Calculated properties

BaRhTaO6 (space group P312) by r2SCAN -> ΔE to next VB (same spin) 0.30 eV
low-temperature 2H-barium manganite by r2SCAN+U -> ΔE to next VB (same spin) 0.02 eV
hexagonal Rb3Mo2Br9 (space group P6_3/mmc, hexagonal) by r2SCAN+U+rVV10 -> ΔE to next VB (same spin) 0.00 eV
monoclinic Cs2Rh2NpS6 (space group C2/m, monoclinic) by r2SCAN+rVV10 -> ΔE to next VB (same spin) 0.09 eV
monoclinic Zn2TaMoO6 (space group P2_1/m, monoclinic) by r2SCAN+U -> ΔE to next VB (same spin) 0.00 eV
hexagonal Ca6FeN5 (space group P6_3/mcm, hexagonal) by r2SCAN -> ΔE to next VB (same spin) 0.04 eV
rhombohedral Ra4CaMn2MoO12 (space group R3m, rhombohedral) by r2SCAN+U -> ΔE to next VB (same spin) 0.00 eV
cubic (NH4)2TcCl6 (space group Fm-3m, cubic) by r2SCAN+rVV10 -> ΔE to next VB (same spin) 0.16 eV
monoclinic InGa2Br8 (space group C2/m, monoclinic) by r2SCAN+rVV10 -> ΔE to next VB (same spin) 1.81 eV
ammineite (Cu(NH3)2Cl2) by r2SCAN+rVV10 -> ΔE to next VB (same spin) 0.00 eV
rhombohedral Ca3BiRu4O14 (space group R-3m, rhombohedral) by r2SCAN -> ΔE to next VB (same spin) 0.09 eV
orthorhombic CaRuO3 (calcium ruthenium trioxide) (space group Cmcm, orthorhombic) by r2SCAN -> ΔE to next VB (same spin) 0.00 eV
monoclinic K3Pu(PO4)2 (space group P2_1/m, monoclinic) by r2SCAN -> ΔE to next VB (same spin) 0.00 eV, absolute VBM↑–VBM↓ separation 2.87 eV
trigonal Ba3Yb2MoO9 (space group P-3m1, trigonal) by r2SCAN -> ΔE to next VB (same spin) 0.00 eV
NaLiNpSe3 (space group P21/m) by r2SCAN+rVV10 -> ΔE to next VB (same spin) 0.00 eV
monoclinic NaRuF5 (space group C2/c, monoclinic) by r2SCAN -> ΔE to next VB (same spin) 0.68 eV
tetragonal Gd2CoZnAs2O2 (space group P-4m2, tetragonal) by r2SCAN -> ΔE to next VB (same spin) 0.27 eV
Bi2CoTiO6 (space group P21/c) by r2SCAN+U -> ΔE to next VB (same spin) 0.10 eV
triclinic Ni5(SeO3)4Br2 (space group P-1, triclinic) by r2SCAN+U -> ΔE to next VB (same spin) 0.02 eV
trigonal Cs3RbCu2F9 (space group P-3m1, trigonal) by r2SCAN -> ΔE to next VB (same spin) 0.97 eV
monoclinic Cs3CeAc2Te6 (space group C2/m, monoclinic) by r2SCAN+rVV10 -> ΔE to next VB (same spin) 0.83 eV, absolute VBM↑–VBM↓ separation 0.80 eV
monoclinic RbNa2GeF8 (space group P2/m, monoclinic) by r2SCAN -> ΔE to next VB (same spin) 0.00 eV
K3CdF7 (space group Cm) by r2SCAN -> ΔE to next VB (same spin) 0.36 eV
monoclinic NiCo3O8 (space group C2/m, monoclinic) by r2SCAN+U -> ΔE to next VB (same spin) 0.00 eV
tetragonal Cs2CuNiCl6 (space group I4/mmm, tetragonal) by r2SCAN+U+rVV10 -> ΔE to next VB (same spin) 0.19 eV
tetragonal CuZnNiF6 (space group P4_2nm, tetragonal) by r2SCAN+U -> ΔE to next VB (same spin) 0.00 eV, absolute VBM↑–VBM↓ separation 0.70 eV
cubic Cs2NaCrCl6 (space group Fm-3m, cubic) by r2SCAN+U+rVV10 -> ΔE to next VB (same spin) 0.00 eV
tetragonal Rb2TcBr4Cl2 (space group I4/mmm, tetragonal) by r2SCAN+rVV10 -> ΔE to next VB (same spin) 0.00 eV
Na2BiMoF8 (space group P2/m) by r2SCAN+U -> ΔE to next VB (same spin) 0.28 eV
cubic Rb2AgFeCl6 (space group Fm-3m, cubic) by r2SCAN+U+rVV10 -> ΔE to next VB (same spin) 0.66 eV
monoclinic Rb2MoSe2S (space group C2/m, monoclinic) by r2SCAN+rVV10 -> ΔE to next VB (same spin) 1.23 eV
triclinic SnVO(PO4) (space group P-1, triclinic) by r2SCAN+U -> ΔE to next VB (same spin) 0.63 eV